| Compound | Symmetry | Case | Method | Remark | Result |
|---|---|---|---|---|---|
| adsorbate-free W (110) facet | - | C atom (bonded to 3 H and Si; one of 5 alike) of intact adsorbed SiMe3(NHSiMe3), adsorbed at a surface density of 0.88 × 10¹⁴ per cm² | RPBE ΔSCF on r2SCAN+rVV10 geometries | its lab check passed, but had no case like this; at best metastable, as a reacted form is lower; the hole is probably overscreened in this small cell; a charge-transfer final state, so the main line may lie higher | binding energy of the C 1s photoemission line (zero at the Fermi level, calibrated using one measured line) 285.03 eV |
| amorphous InGaZnO4 (cooled at 270 K/ps) | - | In atom (bonded to 5 O; to 4 O without the defect; 2.85 Å from the defect) at interstitial H (charge -1; as a hydroxyl; nearest metals Ga at 2.4 Å, In at 2.5 Å, Zn at 2.5 Å, In at 2.8 Å and In at 2.8 Å) | DFT-r2SCAN | such values missed their lab check, which had only other elements; a learned potential made the glass; metals trap two of the electrons, and in HSE06 such forms are almost never as stable as charge +1; includes a lasting rearrangement of the glass | C_Q(¹¹⁵In) -97 MHz; quadrupolar asymmetry 0.70 |
| sapphire (Al2O3) | - | oxygen divacancy, charge -1, spin 1/2, about Ci symmetry, nucleus: O with 4 Al at 1.86 to 1.96 Å, 3.84 Å from the atom with the most spin, mean of 2 alike | DD-PBE0 on HSE06 geometries | - | isotropic hyperfine interaction with the oxygen-17 nucleus -14.4 MHz; anisotropic ¹⁷O hyperfine coupling constant b (A∥ = a + 2b) -1.21 MHz; ¹⁷O CQ 2.41 MHz; N↑ − N↓ in the atom's Voronoi cell 0.009 electrons |
| amorphous HfO2 with 6.7 OH per nm² | - | C atom (bonded to 3 C) of intact adsorbed benzaldehyde, coverage 0.84 per nm² | HSE06 ΔSCF on r2SCAN+rVV10 geometries | its lab check passed, but had no case like this; one small patch, and a learned potential made the glass | BE(C 1s) relative to E_vac of the surface prior to adsorption (single-line experimental calibration) 290.23 eV |
| amorphous InGaZnO_x (In/Ga/Zn molar ratio 1/1/4) | - | Zn atom (bonded to 4 O; to 5 O without the defect; 2.37 Å from the defect) at an O vacancy holding one H (charge -1; as H on metal; the missing O was bonded to 1 In, 1 Ga and 2 Zn; nearest metals Zn at 1.6 Å, In at 1.6 Å, Zn at 2.1 Å, Zn at 2.4 Å and Ga at 2.9 Å) | HSE06 on r2SCAN geometries | such values missed their lab check; a learned potential made the glass; it may ionize in a larger cell; metals trap two of the electrons, and in HSE06 such forms are almost never as stable as charge +1 | ⁶⁷Zn C_Q 20.8 MHz |
| a-SiO2 surface at a coverage of 4.1 OH/nm² | - | band of the O-H stretch of hydrogen-bonded OH bonded to Si (the highest in wavenumber of 3 such; one mode per cell) at the reacting site before the step O-H* + HfCl4 → O-HfCl3* + HCl, 1.5 nm² surface cell | rev-vdW-DF2 | not checked against measurements; one small patch, and a learned potential made the glass | surface-normal component of the infrared intensity per cell 7.3 km/mol |
| TiCp(NMe2)3 adsorbed on bare Cu(111) | - | adsorbed without dissociation, 0.67/nm² | r2SCAN+rVV10 | - | deformation energy of the surface 0.01 eV; E_def(adsorbate) 0.14 eV; adsorbate-slab interaction energy, excluding deformation energies -1.34 eV; non-local dispersion part of the adsorption energy -0.83 eV |
| Ru(0001) with one fcc-bound H atom per top-layer Ru atom | - | N atom (in C11H24HfN3, which has no bond to the surface; bonded to H, 2 C and Hf) of reacted HfCp(NMe2)3 (turned into C11H24HfN3 (with H from the slab, with no bond to the surface)), adsorbed at a surface density of 0.99 × 10¹⁴ per cm² | r2SCAN on r2SCAN+rVV10 geometries | other products may be lower; the hole is probably overscreened in this small cell; a charge-transfer final state, so the main line may lie higher | Bader charge on N in the core-hole state, including the charge of the hole -1.24 e; Bader electrons gained by the adsorbate upon core-hole creation (overestimates the charge transfer) 0.50 |
| Si | - | diffusion of the As_Si-V_Si complex, path: the lowest for long-range travel, charge -1 | DFT-HSE06 | a change of spin could lower the barrier; the same calculation in r2SCAN missed its lab check | lowest eigenvalue of the saddle-point elastic dipole tensor relative to the orientation-averaged ground state (positive for lattice expansion) -15.0 eV; middle principal value of the elastic dipole difference between the transition state and the orientational average of the ground state, positive for expansion -5.8 eV; largest eigenvalue of ΔPij = Pij(saddle) − ⟨Pij(ground state)⟩ averaged over orientations (positive for lattice expansion) 0.6 eV |
| bond scission of adsorbed CHCHC(C)O that gives CCHC(C)O* and H* on molybdenum (321) | - | - | RPBE//rev-vdW-DF2 | not checked against measurements | ΔrE for separately adsorbed species -0.37 eV |
| HfIr3 | Pm-3m | r2SCAN structure | r2SCAN + SOC + Boltzmann transport with a constant relaxation time | the same calculation in r2SCAN missed its lab check on Hall coefficients for a constant mean free path | 295 K ordinary Hall coeff. (low field, − for electrons, + for holes) 2.27 ×10⁻¹⁰ m³/C |
| adjacent W and S vacancies in a freestanding 2H-WS2 monolayer | - | - | rev-vdW-DF2 | not checked against measurements | neutral defect formation energy referenced to bcc W and α-S 7.56 eV; neutral-state formation energy at the W-rich chemical potential limit 6.31 eV; neutral-state formation energy at the S-rich chemical potential limit 5.06 eV |
| amorphous InGaZnO_x (In/Ga/Zn molar ratio 4/1/1) | - | In atom (bonded to 6 O at 2.06 to 2.43 Å) (the higher in coupling of 2 such), undefected host, quenched structure no. 3 | HSE06 on r2SCAN geometries | such values missed their lab check, which had only other elements; a learned potential made the glass | C_Q(¹¹⁵In) 332 MHz |
| pristine wurtzite ZnO(10-10) | - | top Zn atom (originally bonded to 3 O) carrying 2 Cl and 2 NMe3 (the surface has 2 H on its O atoms), 1.34 nm² supercell | r2SCAN+rVV10 | a state may be metastable | Bader charge q of the zinc atom 1.23 e; Q_Bader(ligands, total) -1.14 e; Zn atom outward displacement 2.44 Å; shortest Zn–surface bond length 1.96 Å; remaining back-bond count of the Zn atom to the surface 1 |
| AlOs | Pm-3m, no. 221 | C_i migration | RPBE on rescaled r2SCAN geometries | not checked against measurements | Em (3D diffusion, without ZPE) 1.60 eV; ZPE-corrected 3D migration barrier (ZPE from r2SCAN) 1.58 eV |
| N_O defect in a-In-Ga-Zn-O with a cation ratio of In:Ga:Zn = 2:3:1 | - | 3-fold O site, pre-defect distances 1.84/1.85 Å to Ga and 2.16 Å to In | DFT-r2SCAN | a learned potential made the glass; not checked against measurements, and a related check on crystals missed; one site in one model | transition level (+1/-1) above Ev 0.39 eV |
| gas-phase dissociation Si(SiMe3)F3 → Si(SiMe3)F2 + F | - | - | PBE0-D3(BJ)//ωB97X-D3(BJ) | not checked against measurements | BDE(0 K) 6.58 eV |
| antipolar Pbca phase of ZrO2 with 3.12% cation-site Y and 1.56% anion-site F substitution | - | zero stress, one Zr31YO63F special quasirandom structure (SQS) | DFT-r2SCAN | not checked against measurements | minimum pseudocubic lattice parameter 5.054 Å; intermediate-length cell edge in the pseudocubic setting 5.111 Å; longest pseudocubic lattice constant 5.276 Å |
| amorphous Si3N4 with 4.3 NH2 and 4.3 NH per nm² | - | reaction N-[C4H8O]* + HfCp(NMe2)3 → N-Hf(C5H5)(NMe2)2* + [C4H8O]NMe2* (HfCp(NMe2)3 = (cyclopentadienyl)tris(dimethylamido)hafnium) at a full inhibitor layer of butanal (bound by butanal → C4H8O*; 0.9 per nm²), 1.16 nm² cell, gas at 10 Pa | transition-state theory on rev-vdW-DF2//r2SCAN+rVV10 | not checked against measurements; a structure isn't fully relaxed; from a constrained structure, not a true saddle; its edge-sharing tetrahedra may be unusually reactive; one patch of a glass that a learned potential made; the slab has a lower form; with estimated vibrations | base-10 logarithm of the unimolecular rate constant from the adsorbed state in s⁻¹ at 250 °C -41.2 |
| Si-rich hydrogenated amorphous silicon nitride (a-SiN:H, 13 at.% H, Si52N56H16 supercell) | - | reaction Si-Si + HF → Si-F + H-Si of one molecule with one Si-Si bond, selected typical bond: 2.34 Å, target Si coordination: 3 N and 1 Si, leaving Si coordination: 3 N and 1 Si, angles to the bond at the leaving atom: 94°, 101°, 129° | r2SCAN+rVV10 | the glass is a bond-switching model | zero-point shift in the energy of the molecular precursor state at the bond (free gas and empty glass as reference) 0.04 eV |
| amorphous InGaZnO_x (In/Ga/Zn molar ratio 1/1/2) | - | Zn atom (bonded to 4 O; 3.58 Å from the defect) at an O vacancy (charge 0; the missing O was bonded to 2 In and 2 Zn; nearest metals Zn at 1.7 Å, In at 1.8 Å, In at 2.5 Å, Zn at 2.6 Å and Zn at 3.5 Å) | HSE06 on r2SCAN geometries | such values missed their lab check; a learned potential made the glass; the sign means little, as η is near 1 | ⁶⁷Zn C_Q 20.7 MHz |
| isolated system of one neutral chromium atom and one neutral osmium atom | - | lowest state found, impact parameter b = 0, vs. Ecm | scalar-relativistic r2SCAN | not checked against measurements | minimum internuclear distance at a collision energy of 300 eV 0.844 Å; minimum internuclear distance at a collision energy of 1000 eV 0.636 Å; minimum internuclear distance at a collision energy of 3000 eV 0.4587 Å |
| BN | F-43m, no. 216 | Be atom occupying a B lattice site, -1 charge state, 1 × 10²⁰ defects per cm³, excluding phonon scattering by free carriers | PBEsol (partly with r2SCAN force constants) + T-matrix and Boltzmann transport | the same calculation in r2SCAN missed its lab check on dopants that give free carriers; the defect's scattering is probably a little low | lattice thermal conductivity κL at room temperature including only the force-constant perturbation of the defect 724 W m⁻¹ K⁻¹ |
| Al3Sc | Pm-3m | Sb on Al's site | DFT-r2SCAN | - | relaxation volume in a 216-site supercell 8.3 Å3; separation between the defect atom and its nearest Sc neighbour 2.89 Å; QTAIM charge of the Sb defect atom -1.58 e |